DFT results

DD-RSH-CAM predicts that substitutional nickel on the indium site in Al3 In1 P4 [P4̄3m, no. 215] (ordered alloy) (remark: this method missed its lab check on levels) has a PL band width W(300 K) for electron capture by the 0 state of 0.25 eV.
DFT (r2SCAN) predicts that an O atom (bonded to 2 In and 1 Ga; 2.62 Å from the defect) at interstitial H (charge +1; as a hydroxyl; nearest metals Ga at 2.5 Å, In at 2.5 Å, Ga at 2.7 Å, In at 2.7 Å and Ga at 3.0 Å) in amorphous indium-gallium oxide (3:1 In:Ga) (remark: not checked against measurements; a learned potential made the glass; includes a lasting rearrangement of the glass; without the cell's charged background, about 0.2 eV higher per unit of positive charge; with the core hole its sign may differ) has an initial-state ΔBE(O 1s) vs. the O mean in the defect-free film of -0.38 eV and an initial-state O 1s core-level shift (CLS) from the same atom's binding energy in the pristine structure of -0.07 eV.
r2SCAN on r2SCAN+rVV10 geometries predicts that a C atom (bonded to 2 C and O) of intact adsorbed hexafluoroacetylacetone (enol) on bare (100)-oriented germanium surface with asymmetric dimers in a primitive (2×2) pattern (at a coverage of 0.78/nm²) has a ground-state QTAIM charge of C of 0.62 e.
RPBE predicts that W diffusion along the Σ7 (21-30)[0001] symmetric tilt grain boundary in hcp Ru (remark: the same calculation in r2SCAN missed its lab check) has an activation energy for diffusion along [0001] (including any defect formation energy) of 2.51 eV and an activation energy for diffusion along [45̄10] (including any defect formation energy) of 3.48 eV.
harmonic transition-state theory on r2SCAN+rVV10//rev-vdW-DF2 gives the surface reaction MoO₂Cl₂_ads → MoOCl₂_ads + O_ads on Mo(321) with 7.2 × 10¹⁴ cm⁻² of preadsorbed CH₃ (1.11 nm² surface supercell) (remark: the same calculation in rev-vdW-DF2 missed its lab check on clean surfaces' barriers; the saddle has no imaginary mode on a rigid slab; the layer rearranges into a higher form than its reference, and a lower one may exist; the search may have missed a lower arrangement of the layer; may be too fast, as any rise to the separated fragments isn't counted) a log10(reaction probability per collision from the gas) at 300 °C, site blocking by the layer ignored of 0.0.
DFT (r2SCAN) predicts that an N vacancy with added H near the interface of Si3N4 on the polar faces of GaN (1.5 Å into the amorphous Si3N4 from interface 1, the Ga face, (0001), of GaN against Si3N4) (remark: one site in one model; one charge is only metastable; the glass itself may hold the carrier; the passivant doesn't stay bonded at the defect; the defect moves or rebonds away from this site; the same calculation in HSE06 missed its lab check) has an ε(+1/0) − E_VBM, GaN of 0.32 eV.
DFT (r2SCAN) gives Mn-doped β-Ga₂O₃ (C2/m, 4.17% of Ga sites substituted, 1.6×10²¹ cm⁻³) (neutral dopant in a periodic supercell, site coordinated by 6 O, undoped r2SCAN lattice parameters, Cs site symmetry, without SOC) (remark: not checked against measurements; another form is close in energy, and other methods may prefer it) a calculated band center of the lowest spin-majority impurity band in the band gap, measured from the valence band maximum of 0.05 eV, a calculated onset of the lowest majority-spin impurity band in the gap relative to E_VBM of 0.01 eV, a calculated top of the lowest majority-spin impurity band in the gap above the valence band edge of 0.080 eV, an electron filling of the lowest-lying majority-spin impurity band within the bandgap of 100 %, a Mn-projected weight of the lowest spin-majority gap impurity band of 28 % and a Mn-neighbor weight of the lowest impurity band in the majority-spin gap of 32 %.
TASK on r2SCAN geometries predicts that heavily Cd-doped GaAlAs₂ (P-4m2) with 3.12% substitution on the Al sublattice (3.4×10²⁰ cm⁻³) (ordered alloy supercell, periodic charge-neutral doping, pristine r2SCAN lattice constants, SOC not included) (remark: not checked against measurements) has a VBM position above EF in the charged, jellium-compensated undoped cell with the same hole count of 0.126 eV.
HSE06-D3(BJ)//r2SCAN+rVV10 gives the reaction YCl3(N2H4)2* + 3 H* (on O) → Y vacancy holding 3 H + YCl3(N2H4)2(g) at a top Y atom (originally bonded to 5 O) on bare bixbyite Y2O3(111) (1.94 nm² cell) (remark: not checked against measurements; a state may be metastable) an E_des(etch product) of 6.46 eV.
DFT (r2SCAN) gives an In atom (bonded to 5 O; 3.92 Å from the defect) at interstitial H (charge -1; as a hydroxyl; nearest metals In at 2.7 Å, In at 2.8 Å, In at 2.9 Å, In at 3.2 Å and In at 3.7 Å) in amorphous form of In₂O₃ (remark: not checked against measurements; a learned potential made the glass; metals trap two of the electrons, and in HSE06 such forms are almost never as stable as charge +1; without the cell's charged background, about 0.2 eV higher per unit of positive charge; with the core hole its sign may differ) an initial-state ΔBE(In 1s) vs. the In mean in the defect-free film of -0.15 eV and an initial-state In 1s core-level shift (CLS) from the same atom's binding energy in the pristine structure of 0.01 eV.
HSE06 ΔSCF on r2SCAN geometries gives substitutional magnesium on the silicon site adjacent to substitutional oxygen on the carbon site in 4H-SiC [P6₃mc, no. 186] (4H polytype, charge 0, on the Si site with 4 C at 1.88 to 1.89 Å and the C site with 4 Si at 1.88 to 1.90 Å, atom: Mg with 3 C at 2.06 to 2.07 Å and 1 O at 2.12 Å, part of the defect) (remark: such values missed their lab check, which had only other elements; the frozen core may make Mg's shifts 10 to 20% too large) a Mg 2p core-level shift with respect to Mg_Si in the -2 charge state of 1.76 eV.
DFT (PBEsol) predicts that the band of the Si-O stretch of O bonded to Si and Y (the higher in wavenumber of 2 such; one mode per cell) at the reacting site after the step Y-O-H* + HfCl4 → Y-O-HfCl3* + HCl (earlier: YCp3 binds at O-H and loses Cp as CpH, then H2O replaces the grafted group's Cp with OH, releasing CpH (twice)) on α-cristobalite SiO₂(101) surface with 4.9 single silanol groups per nm² (1.6 nm² supercell) (remark: not checked against measurements; another conformer than in r2SCAN+rVV10; one OH had gained or lost an atom beforehand, which the equation doesn't show; the product may have lower forms) has a per-cell infrared absorption intensity for light polarized normal to the surface of 300 km/mol.
DFT (r2SCAN) gives an O atom (bonded to 2 Al at 1.74 to 1.75 Å and 1 Pt at 2.07 Å; 1.9 Å into the amorphous Al2O3 from the electrode's outer plane) in a stack of amorphous Al2O3 between Pt(111) electrodes (remark: one small model of the interface) a ground-state QTAIM charge of O of -1.48 e and an electron gain Δn at the core-hole site (bands within ~1 eV of EF) of -0.04.
PBE0-D3(BJ)/SMD//B3LYP-D4 with 12 explicit outer waters gives the aqueous equilibrium [AsO₂(C₂H₃O₂)(OH)]⁻ + C₂H₄O₂ ⇌ [AsO(C₂H₃O₂)₂(OH)₂]⁻ (ligand, in any protonation state: acetate) (remark: not checked against measurements, and ωB97M-V/SMD's mean absolute error on binding constants is 2.5 log units; a species may have a lower form) a base-10 logarithm of the equilibrium constant at 25 °C of -5.8.
r2SCAN on HSE06 geometries gives Ca on Ga's site next to interstitial F in wurtzite GaN [P63mc] (charge -1, spin 1/2, about C1 symmetry, nucleus: N with 3 Ga at 1.89 to 2.04 Å and 1 Ca at 2.40 Å, with the most spin) a ¹⁴N NQCC of 3.88 MHz and a site spin magnetisation (Voronoi-cell integration) of 0.745 electrons.
HSE06 on r2SCAN+rVV10 geometries predicts that Ruddlesden-Popper Ca5Ti4O13 (stress-free) (remark: not checked against measurements) has an energy difference from 4 perovskite CaTiO₃ + 1 rock-salt CaO of 58.5 meV per formula unit.